Computed values

ordered CuIn0.5Al0.5Se0.5S1.5 [P1]; r2SCAN meta-GGA; computed electronic band gap 1.0 eV
ScPtAuIn [F-43m]; r2SCAN meta-GGA; formation energy -0.8 eV atom⁻¹
Ba2AgAu6Bi [C2/m]; r2SCAN meta-GGA; formation energy -0.5 eV atom⁻¹
AgSnO(AsO4) [C2/c]; r2SCAN shifted to the HSE06 gap; principal refractive index at 589 nm (54° from a) 1.92; refractive index n for 589 nm light polarised at 29° to the c axis 1.93; real part of the refractive index for E ∥ b at 589 nm 1.95
AlMoO3 [P2_1/m]; r2SCAN+U; ratio of bulk modulus to shear modulus 2.03; speed of longitudinal sound waves 6.63 km s⁻¹; shear sound velocity 3.62 km s⁻¹; average sound velocity 4.03 km s⁻¹; T_D 526 K; minimal lattice thermal conductivity (k_min) 1.5 W/m·K
Ti2Nb4C3Sb3 [C2/c]; r2SCAN meta-GGA; n(Ti 3d) per atom summed over filled states 2.9; occupied Ti 3d band centre relative to E_F -2.71 eV; n(Nb 4d) per atom summed over filled states 4.2; occupied Nb 4d band centre relative to E_F -3.35 eV; n(C 2p) per atom summed over filled states 3.3; occupied C 2p band centre relative to E_F -4.24 eV
HfTiC [P3m1]; r2SCAN meta-GGA; ε_1 at 633 nm -0.14; imaginary permittivity ε″ at 633 nm 11
Ti6RuRh5 [Immm]; r2SCAN meta-GGA; ε_1 at 633 nm 5.5; imaginary permittivity ε″ at 633 nm 15
Ba2PdAu [P2_1/m]; r2SCAN meta-GGA; formation energy -0.7 eV atom⁻¹
Cr3Cl5F [Cmmm]; r2SCAN+U+rVV10 shifted to the HSE06 gap; photon energy hν at the 1 per micron onset of direct absorption 3.36 eV; computed blueshift of the absorption onset from the bandgap 0.01 eV; photon energy hν at the 10 per micron onset of direct absorption 3.41 eV; optical absorption coefficient for vertical transitions at a wavelength of 589 nm 0.00 per μm; limiting efficiency of a 0.5-micrometre-thick solar cell based on the direct absorption spectrum 1.9 %
LaYCuGa [F-43m]; r2SCAN meta-GGA; lightness (L*) 76; a* value 1; CIE 1976 b* coordinate -1; CIELAB chroma 1
ordered CaRuSn0.5Si0.5 [P4mm]; r2SCAN meta-GGA; n(Ru 4d) per atom summed over filled states 7.7; occupied Ru 4d band centre relative to E_F -2.00 eV; n(Sn 5s) per atom summed over filled states 1.5; occupied Sn 5s band centre relative to E_F -7.72 eV; n(Sn 5p) per atom summed over filled states 3.2; occupied Sn 5p band centre relative to E_F -2.61 eV
FeAl2TeO8 [Cmmm]; HSE06 hybrid DFT; largest sphere-integrated Fe moment magnitude 1.76 μB
LaCo2Zn5 [Immm]; r2SCAN meta-GGA; maximum spin moment within an atomic sphere 1.43 μB
BaCa5Ag6 [Cmmm]; r2SCAN meta-GGA; interband contribution to ε_2 at 3 eV 5.5; interband contribution to ε_2 at 5 eV 2.9
CsCuPaSe3 [Cmcm]; r2SCAN+rVV10; mean Bader basin volume V_Bader of Cs 37.0 Å³; mean Bader basin volume V_Bader of Cu 14.9 Å³; mean Bader basin volume V_Bader of Pa 20.9 Å³; mean Bader basin volume V_Bader of Se 34.5 Å³
Rb2CdInBr5 [Cmc2_1]; r2SCAN+rVV10; atomic volume 35 Å³ per atom
CaNi2SiAs [I4mm]; r2SCAN meta-GGA; mean Bader charge on calcium atoms 1.39 e; mean Bader charge on nickel atoms -0.30 e; mean Bader charge on silicon atoms 0.06 e; mean Bader charge on arsenic atoms -0.86 e
Sc4CPSe2 [P2/m]; r2SCAN meta-GGA; V_zz(C) -0.19 ×10²¹ V/m²; η_Q(C) 0.13; V_zz(P) 0.41 ×10²¹ V/m²; η_Q(P) 0.66
ZrAl2Ge [I4/mmm]; r2SCAN meta-GGA; mean Bader charge on zirconium atoms 1.10 e; mean Bader charge on aluminum atoms 0.03 e; mean Bader charge on germanium atoms -1.17 e
Ca2MgNi16 [R3m]; r2SCAN meta-GGA; Ca 3d projected DOS at the Fermi level (states/eV per Ca atom) 0.13; Ni 3d projected DOS at the Fermi level (states/eV per Ni atom) 1.04
BaZnBiAs [I4/mmm]; r2SCAN+rVV10; bulk modulus 47 GPa
Ca2PaRh2 [C2/c]; r2SCAN meta-GGA; interband contribution to ε_2 at 0.5 eV 38; interband contribution to ε_2 at 0.75 eV 26; interband contribution to ε_2 at 1 eV 26; interband contribution to ε_2 at 1.25 eV 25; interband contribution to ε_2 at 1.5 eV 21; interband contribution to ε_2 at 2 eV 15
AgHgAt2 [P-1]; r2SCAN+rVV10; mean Bader basin volume V_Bader of Ag 22.4 Å³; mean Bader basin volume V_Bader of Hg 29.4 Å³; mean Bader basin volume V_Bader of At 45.6 Å³